HSE06 on r2SCAN+rVV10 geometries gives polar orthorhombic (Pca21) ZrO2 with Ba on 6.25% of the cation sites and compensating vacancies on 3.12% of the O sites ((111) film at -2% biaxial strain, one quasi-random Zr30Ba2O62 cell, lowest unconstrained path found for polarization reversal in 32 formula units) a computed band gap (at the transition state) of 5.09 eV.
PBEsol on r2SCAN geometries gives Pd at an Ta site in a-Ta$_{4}$N (site average) (remark: not checked against measurements; a learned potential made the glass; sites were chosen for an easy hop of the host's atom) a binding energy to a neighbouring Ta vacancy (positive if they attract) of 0.00 eV, a barrier to hop into a neighbouring Ta vacancy of 0.96 eV and an activation energy of the vacancy hop relative to Ta's own (barrier difference less binding) of 0.10 eV.
HSE06 on r2SCAN geometries predicts that a PKA on the Te sublattice of Sb$_{2}$Te$_{3}$ (antimony(III) telluride) (tetradymite structure, PKA bonded to 3 Sb, 140-atom supercell at 0 K, r2SCAN+rVV10 lattice constants, recoil direction [-1 0.34 0.66 -0.45], 100° off the nearest bond direction, impact parameter 1.7 Å to the Te atom 3.5 Å ahead, single trajectory at a PKA energy of 17.2 eV) (remark: not checked against measurements) has an energy stored in the relaxed damage of 2.53 eV.
DFT-PBEsol gives Zn-Ti co-doped wurtzite AlN with 16.7% Zn and 16.7% Ti on the cation sites (ε = +1% (biaxial), (0001) film, Al$_{32}$Zn$_{8}$Ti$_{8}$N$_{48}$ SQS supercell, collective wurtzite-to-wurtzite inversion via the layered-hexagonal geometry) (remark: not checked against measurements) a switching barrier of 228.5 meV per formula unit, an energy of the reversed state relative to the start, with the dopants left in place of -2.4 meV per formula unit and a spontaneous polarization (half the charge switched along c) of 122.7 μC/cm².
r2SCAN+rVV10 gives an O atom (bonded to H and C, and to Ga of the surface; donating an H bond to O) of intact adsorbed MeOH on adsorbate-free β-Ga$_{2}$O$_{3}$(010) (θ = 0.73 nm⁻²) (remark: the surface is metastable, as it has a lower form) a bond length O-H of 1.05 Å, a bond length O-C of 1.44 Å, a bond length O-Ga (to the surface) of 1.95 Å, a hydrogen-bond length from H to its acceptor (donated to O) of 1.49 Å and a height above the adsorbate-free surface's top heavy atom of 1.3 Å.
DFT-r2SCAN gives interstitial N at the coincidence interface of RuAl(110) with O-terminated α-quartz SiO$_{2}$(0001) (lowest-energy site, one solute atom per 1.26 nm², 10:6 surface unit cell match, twist angle 0°, SiO$_{2}$ strain 1.1% and -1%) (remark: an idealized interface, with no sites tried inside the SiO2; the partner has distorted; may not be fully relaxed; the host has moments that may be an artifact; the interface was relaxed in a higher electronic state) a shortest N-Al distance from the solute of 1.87 Å, a shortest N-Ru distance from the solute of 2.00 Å, a Bader charge of the N solute of -1.79 e and a Voronoi volume of the N solute of 12.0 Å³.
HSE06 ΔSCF on r2SCAN geometries gives the O atom (of those within 4 Å) whose 1s level changes most at an O vacancy holding one H (charge -1; with two electrons trapped on metals) in amorphous In-Ga-Zn oxide (In:Ga:Zn = 2:1:2) (remark: not checked against measurements; a learned potential made the glass; without the cell's charged background, about 0.2 eV higher per unit of positive charge; most sites may ionize in a larger cell; some sites aren't minima in HSE06; some sites include a lasting rearrangement of the glass; most sites are probably less stable than at charge +1) a core-level O 1s binding-energy shift (relative to its element's mean in the defect-free film, mean over the 3 sites where it's bonded to 1 In and 3 Zn) of -0.57 eV.
DFT-PBEsol gives the band of the C-C stretch of CH3 bonded to C (mixed with the C-C stretch of CH2 bonded to C and Si; one mode per cell) at the reacting site before the step O-H* + O-Si(nPr)Cl2* → (O)2Si(nPr)Cl* + HCl (earlier: Si(nPr)Cl3 binds at O-H and loses Cl as HCl) on amorphous SiO$_{2}$ surface model (OH coverage = 4.1 nm⁻²) (1.5 nm² per periodic cell) (remark: not checked against measurements; one small patch, and a learned potential made the glass) an infrared intensity (per cell, field normal to the surface) of 1.2 km/mol.
PBEsol on HSE06 geometries predicts that a Ti$_\text{Hf}$ center in hafnon (hafnium orthosilicate) (charge -2, spin 1, about Cs symmetry, nucleus: Ti with 8 O at 2.12 to 2.71 Å, part of the defect and with the most spin) (remark: transition-metal guests' couplings missed their lab check; the orbital term is left out, and may be large) has an axial ⁴⁷Ti hyperfine coupling b (A∥ = a + 2b) of -5.18 MHz.
PBEsol ΔSCF on r2SCAN+rVV10 geometries predicts that a C atom (bonded to O and Ru; one of 2 alike) of intact adsorbed RuCpEt(CO)2 on hydroxylated monoclinic HfO$_{2}$($\bar{1}$11) surface (2.3 terminal OH/nm², 2.3 bridging OH/nm²) (θ = 0.76 nm⁻²) (remark: its lab check passed, but had no case like this) has a core-level C 1s binding energy (from the vacuum level of the adsorbate-free surface, calibrated to one measured line) of 292.59 eV.
r2SCAN on HSE06 geometries predicts that the Ti$_\text{Si}$–Ga$_\text{Si}$ pair in 4H-silicon carbide (4H polytype, charge 0, spin 1/2, on the hexagonal site of Si and the quasi-cubic site of Si, about Cs symmetry, nucleus: Si with 4 C at 1.86 to 1.89 Å, 1.86 Å from the atom with the most spin, mean of 2 alike) (remark: probably depends on the cell's size) has a net spin on the atom (in its Voronoi cell) of 0.000 electrons.
DFT (LDA) predicts that a parallel bilayer of CdI2-type CaBr2 in AbC AbC stacking (sites lettered from the bottom, anions in capitals) (remark: not checked against measurements) has an interlayer spacing between the facing atomic planes of 2.980 Å, an interlayer shear mode of rigid layers of 16.1 cm-1 and an interlayer breathing mode of rigid layers of 31.7 cm-1.
optB88-vdW//rev-vdW-DF2 predicts that the reaction Si$_{2}$H$_{6}$* → SiH$_{3}$SiH$_{2}$* + H* on Ni/Si-terminated NiSi(111) with 1.9 dmap (1-dimethylamino-2-propoxide) per nm² preadsorbed (1.54 nm² cell, dmap: 1-dimethylamino-2-propoxide) (remark: the same calculation in rev-vdW-DF2 missed its lab check on clean surfaces' barriers; an adsorbed state may be short-lived; the layer has a lower arrangement that the search missed; the surface itself rearranges) has an activation barrier from the adsorbed reactant of 0.06 eV.
rev-vdW-DF2 gives the reaction Ni(EtCp)2* → Ni(cyclo[C(CHCH3)CHCHCHCH])(EtCp)* + H* on Al-terminated NiAl(100) a C-H distance in the transition state (breaking bond) of 1.77 Å, a magnitude of the transition state's imaginary frequency (rigid slab) of 690 cm-1, a net Bader charge on the adsorbate in the transition state of -2.13 e and a zero-point correction to the forward barrier of -0.24 eV.
DFT-r2SCAN predicts that a Zn atom (bonded to 4 O; 3.04 Å from the defect) at interstitial H (charge -1; as H on metal; nearest metals In at 1.8 Å, Zn at 1.8 Å, Zn at 2.8 Å, Zn at 2.9 Å and Zn at 3.0 Å) in non-crystalline In-Zn oxide of metal composition In:Zn = 1:5 (remark: not checked against measurements; a learned potential made the glass; usually not the lowest form at this charge; without the cell's charged background, about 0.2 eV higher per unit of positive charge; with the core hole its sign may differ) has an initial-state Zn 1s binding-energy shift (relative to its element's mean in the defect-free film) of 0.04 eV and an initial-state Zn 1s binding-energy shift (relative to the same atom without the defect) of 0.00 eV.
LDA on r2SCAN+rVV10 geometries predicts that a parallel-plate capacitor of wurtzite-type Al$_{0.67}$Sc$_{0.33}$N(0001) with both Pt(111) plates grounded (8 cation planes thick, ordered alloy with zigzag chains of the rarer cation, fcc Pt strained to fit the film, single domain, with 1/3 F added for each outermost cation at its top interface, polarized away from the top interface) (remark: the same calculation in HSE06 missed its lab check; an interface reacted) has an electron barrier (interface that the polarization points away from) of 1.71 eV, an electron barrier (interface that the polarization points toward) of 1.81 eV, a hole barrier (interface that the polarization points away from) of 1.10 eV and a hole barrier (interface that the polarization points toward) of 1.00 eV.
HSE06-D3(BJ)//r2SCAN+rVV10 gives the reaction O-H* + O-InCl2* → (O)2InCl* + HCl (later ligand exchange; following O-H* + InCl3 → O-InCl2* + HCl; the grafted In is bonded to one O and one OH of the surface) on hydroxylated In$_{2}$O$_{3}$ (bixbyite) (111), 3.4 bridging OH/nm^2 (in-plane supercell area 1.78 nm²) (remark: not checked against measurements) a reaction energy (to the separated products) of 2.85 eV, a reaction energy (to the separated products, at the best site found) of 2.44 eV, a reaction energy (to the adsorbed products, before desorption) of 2.37 eV and a desorption energy of the gaseous product of 0.48 eV.
RPBE//r2SCAN+rVV10 gives the reaction Cr* + 3 HCOOH(g) → Cr vacancy holding 3 H + Cr(HCOO)3(g) at a top Cr atom (originally bonded to 5 O) on clean Cr$_{2}$O$_{3}$(01$\bar{1}$2) surface (1.32 nm² slab cell) (remark: r2SCAN+rVV10 missed its lab check on which materials etch; the last uptake includes an O atom's return to its site) an overall reaction energy per atom removed of -0.51 eV.
transition-state theory on RPBE with r2SCAN+rVV10's prefactor gives Ir/Ir(111), single adatom at a B-type step with alternating Ir and Ge edge atoms (remark: the same calculation in r2SCAN+rVV10 missed its lab check on barriers; the adatom is metastable, as it's lower once it enters or rearranges the surface; the added element's arrangement is assumed) a rate per path of hopping on the terrace (100 °C) of 1.1e+08 s⁻¹.
r2SCAN+rVV10//rev-vdW-DF2 gives SiH$_{3}$N(CH$_{3}$)$_{2}$ adsorbed on silicon-terminated IrSi(011) (lattice axes b < a < c) with a precoverage of 7.6 Cl per nm² (slab cell with a surface area of 1.57 nm²) (remark: the same calculation in rev-vdW-DF2 missed its lab check on clean surfaces; it may split as it lands; a pose with a barely broken bond is lower; an adsorbed state may be short-lived; it binds differently on the clean surface) a change in adsorption energy from the clean surface (positive if weaker) of 1.33 eV.
DFT-HSE06 gives P on O's site in alpha-quartz GeO2 (P3121) (remark: this charge state isn't settled) a distance from the P atom to its nearest neighbour, O (charge +7) of 1.53 Å, a displacement of the P atom from the lattice site (charge +7) of 2.72 Å, a distance from the P atom to its nearest neighbour, O (charge +6) of 1.52 Å, a displacement of the P atom from the lattice site (charge +6) of 2.80 Å and a displacement of the P atom from the lattice site (charge +3) of 1.95 Å.
rev-vdW-DF2 on r2SCAN+rVV10 geometries predicts that one triplet O2 molecule in amorphous-phase Na$_{2}$Si$_{2}$O$_{5}$ (at one cell's bottleneck, in a ring of 1 Na, 5 Si and 6 O atoms, centred 1.99 Å from the nearest atom of the undisturbed glass, closest contact O to Na 2.40 Å) (remark: not checked against measurements; a learned potential made the glass; bonds of the glass change; the search can miss sites where the gas takes an electron or reacts) has a barrier to permeation (highest point of the easiest path through the glass, relative to the free gas) of 1.34 eV and a barrier to diffusion (highest point of the easiest path through the glass, relative to the lowest site) of 1.30 eV.
HSE06 on r2SCAN geometries gives an O atom (bonded to 3 In and 1 Ga; 2.90 Å from the defect) at an O vacancy (charge +2; the missing O was bonded to 3 In and 1 Ga; nearest metals In at 1.9 Å, In at 2.2 Å, Ga at 2.4 Å, In at 2.6 Å and In at 3.3 Å) in non-crystalline In-Ga oxide of metal composition In:Ga = 3:1 (remark: such values missed their lab check; a learned potential made the glass; the sign means little, as η is near 1) a quadrupole coupling C_Q of ¹⁷O of -1.87 MHz.
PBEsol on HSE06 geometries gives the F$_\text{O}$–Cl$_\text{O}$ pair in α-aluminum oxide (charge +1, spin 1/2, about C1 symmetry, nucleus: Al with 4 O at 1.77 to 2.01 Å and 1 Cl at 2.18 Å, 2.56 Å from the atom with the most spin) (remark: this charge is never the stable one; the sign means little, as η is near 1) a quadrupole coupling eQVzz/h of ²⁷Al of -5.41 MHz.